Calculated properties

cesium mercury bromide Cs3HgBr5 (space group Pnma), (011) face, outermost layer Br, subsurface Br and Cs, from the bulk band edges by DFT-HSE06 => electron affinity (EA) 3.4 eV
ordered CdTe0.25Se0.75 (space group Pmm2), fluorine dopant on a selenium site, site 1d at 0.5 0.5 0.28 by DFT-HSE06 => E(1+/0) - E_VBM 1.27 eV, E_CBM - E(1+/0) 0.01 eV
HfO2 (space group Pca21), F on O's site next to interstitial H by DFT-HSE06 => pairing energy (F(O)^{1+} + H(i)^{1+} ⇌ (F(O)–H(i))^{2+}, positive if bound) -0.10 eV, pairing energy (F(O)^{1+} + H(i)^{1-} ⇌ (F(O)–H(i))^{0}, positive if bound) 0.38 eV, pairing energy (F(O)^{1-} + H(i)^{1-} ⇌ (F(O)–H(i))^{2-}, positive if bound) 0.73 eV
In0.511Ga0.489Sb (space group F-43m), random-alloy phase by r²SCAN+rVV10 => ⟨d_NN(Ga–Sb)⟩ 2.67 Å, ⟨d_NN(In–Sb)⟩ 2.81 Å
orthorhombic germanium monosulfide, gallium dopant on a germanium site, in the growth that favours it most by r²SCAN+rVV10 with HSE06 band edges => defect formation enthalpy with the Fermi energy at midgap 0.94 eV
In2AsP (space group I-42d), As on In's site, in the growth that favours it most by r²SCAN+rVV10 with HSE06 band edges => formation energy E_f of the defect with charge +2 for a Fermi level at the top of the valence band 0.51 eV, formation energy E_f of the defect with charge +1 for a Fermi level at the top of the valence band 0.84 eV, formation energy E_f of the defect with charge 0 for a Fermi level at the top of the valence band 1.52 eV, formation energy E_f of the defect with charge -1 for a Fermi level at the top of the valence band 3.13 eV
aluminum chromium oxide Al4Cr2O9 (space group P-3c1), (0001) face, outermost layer Al, subsurface 3 O, from the bulk band edges by DFT-HSE06 => E_vac − E_VBM 6.9 eV
2H-tungsten diselenide, niobium dopant on a tungsten site by r²SCAN+rVV10 with HSE06 band edges => E(0/1−) - E_VBM 0.09 eV, E_CBM - E(0/1−) 1.41 eV
tantalum rhodium germanide TaRhGe (space group Pnma), (210) face, outermost layer Ge, subsurface Ta by DFT-r2SCAN => scalar surface stress ½ Tr f (positive if tensile) 2.5 N/m
Pt-Hg compound PtHg4 (space group Im-3m), (100) face, outermost layer a half-occupied layer of Hg, subsurface Pt by DFT-r2SCAN => WF 4.1 eV
sodium platinum hydride Na2PtH6 (space group Fm-3m), native hydrogen interstitial, in equilibrium with the phases into which the crystal would decompose by r²SCAN with HSE06 band edges => formation energy E_f of the defect with charge +1 for a Fermi level at the top of the valence band -1.09 eV, formation energy E_f of the defect with charge 0 for a Fermi level at the top of the valence band 2.06 eV, formation energy E_f of the defect with charge -1 for a Fermi level at the top of the valence band 5.85 eV
K6Si2O7 (space group P21/c), aluminum dopant on a silicon site by r²SCAN with HSE06 band edges (remark: further charges may be stable) => zero-phonon line for electron capture in charge state 0 2.95 eV, lattice reorganization energy λ (e⁻ capture, initial q = 0) 1.15 eV, mean phonon energy ħω for electron capture at q = 0 56 meV, HR factor S, lower limit (e⁻ capture, charge state 0) 20.4, classical nonradiative multiphonon (NMP) barrier for electron capture in charge state 0 0.71 eV, free-to-bound emission peak (radiative electron capture, initial q = 0) 1.80 eV
AuAsO4 (space group C2/c), chromium dopant on an arsenic site by r²SCAN with HSE06 band edges => number of unpaired electrons in the +1 charge state 0.00, number of unpaired electrons in the 0 charge state 1, number of unpaired electrons in the -1 charge state 0.00
lanthanum copper tungsten oxide LaCuW2O8 (space group P-1), (010) face, outermost layer O, subsurface O, from the bulk band edges by DFT-r2SCAN => electron affinity (EA) 4.0 eV
K2Pd3S4 (space group Fddd), (001) surface, ending in K over 2 S by DFT-r2SCAN => scalar surface stress ½ Tr f (positive if tensile) 0.2 N/m
Zr-Sn compound ZrSn2 (space group Fddd), Al at infinite dilution by DFT-r2SCAN (remark: it replaces Sn) => enthalpy of dissolution per solute atom at saturation 0.43 eV, relaxation volume ΔV_rel -5.6 Å³ per solute atom
IGZO (space group P2/m), pair made of a lithium dopant on a zinc site and a fluorine dopant on an oxygen site, an ordered alloy by DFT-r2SCAN => pairing energy (F(O)^{1+} + Li(Zn)^{1-} ⇌ (F(O)–Li(Zn))^{0}, positive if bound) 0.67 eV
mercury beryllium telluride Hg2BeTe3 (space group Cmc21), fluorine dopant on a tellurium site, site 8b at 0.15 0.19 0.39, in the growth that favours it most by r²SCAN+rVV10 with HSE06 band edges => defect formation enthalpy with the Fermi energy at midgap 1.80 eV
W5N6 (space group P63/mcm), N and W on each other's sites, charge: 0 by DFT-r2SCAN (remark: ends as another defect, in which an exchanged atom lies far from the site that it was given) => energy required to interchange two atoms on nearby lattice sites 7.04 eV
hexagonal Li2O2 (space group P63/mmc), interstitial H by r²SCAN with HSE06 band edges => E(1+/0) - E_VBM 0.33 eV, E_CBM - E(1+/0) 4.11 eV, E(0/1−) - E_VBM 1.24 eV, E_CBM - E(0/1−) 3.20 eV
monoclinic gallium oxide, pair made of a hafnium dopant on a gallium site and a germanium dopant on a gallium site by DFT-r2SCAN => lowest energy found relative to the nearest-neighbour configuration for defects 4.47 Å apart in charge state +2 -0.07 eV
double perovskite barium yttrium tantalate (space group Fm-3m), titanium dopant on a tantalum site, in the growth that favours it most by r²SCAN with HSE06 band edges (remark: The perfect crystal gains by a distortion that a defect or a carrier set off in another calculation, so it is probably unstable at 0 K, and these numbers are for the undistorted form) => defect formation enthalpy with the Fermi energy at midgap -0.50 eV
Cu2HgGeSeS3 (space group Cm), samarium dopant on a mercury site, in the growth that favours it most by r²SCAN with HSE06 band edges => defect formation enthalpy with the Fermi energy at midgap 1.22 eV
Cd3SiO5 (space group P4/nmm), F on O's site, site 2c at 0.25 0.25 0.89, in the growth that favours it most by r²SCAN with HSE06 band edges (remark: further charges may be stable; Its formation energy is below zero at every Fermi level, so either the crystal takes up this defect in bulk, or a competing phase that would limit it isn't listed) => defect formation enthalpy with the Fermi energy at midgap -1.50 eV
tetrapalladium sulfide (space group P-421c), Co at infinite dilution by DFT-r2SCAN (remark: it replaces Pd; with a chemical potential of -0.01 eV for the replaced atom) => enthalpy of dissolution of the solute from its elemental form 0.48 eV
BaSi7P10 (space group P1), P vacancy, site 1a at 0.54 0.17 0.91 by DD-RSH-CAM => E(1+/0) - E_VBM 0.76 eV, E_CBM - E(1+/0) 0.62 eV, E(0/1−) - E_VBM 1.10 eV, E_CBM - E(0/1−) 0.29 eV
r-boron monosulfide, missing sulfur atom by r²SCAN+rVV10 with HSE06 band edges => free-to-bound emission linewidth at room temperature (hole capture in charge state -1) 0.49 eV
indium gallium arsenide InGa2As3 (space group Cc), missing gallium atom, site 4a at 0.5 0.25 -0.0, in the growth that favours it most by r²SCAN+rVV10 with HSE06 band edges => defect formation enthalpy with the Fermi energy at midgap 2.24 eV
calcium phosphide CaP7 (space group P21/c), (10-1) face, outermost layer Ca, subsurface 2 P, from the bulk band edges by DFT-r2SCAN => electron affinity (EA) 3.2 eV
strontium beryllium oxide SrBe3O4 (space group P-62c), native oxygen interstitial by DFT-HSE06 (remark: further charges may be stable) => E(1+/0) - E_VBM 0.16 eV, E_CBM - E(1+/0) 5.57 eV, E(0/2−) - E_VBM 2.12 eV, E_CBM - E(0/2−) 3.61 eV
CaAlO(BO3) (space group Ccc2), beryllium dopant on a boron site by r²SCAN with HSE06 band edges => number of unpaired electrons in the +2 charge state 1, number of unpaired electrons in the +1 charge state 0.00, number of unpaired electrons in the 0 charge state 1, number of unpaired electrons in the -1 charge state 0.00
lanthanum copper hafnium nitride LaCuHf2N4 (space group Cmcm), hafnium on the copper site by DFT-HSE06 (remark: further charges may be stable) => E(3+/2+) - E_VBM 0.97 eV, E_CBM - E(3+/2+) 0.03 eV, E(2+/1+) - E_VBM 0.99 eV, E_CBM - E(2+/1+) 0.01 eV, E(1+/0) - E_VBM 1.01 eV, E_CBM - E(1+/0) 0.00 eV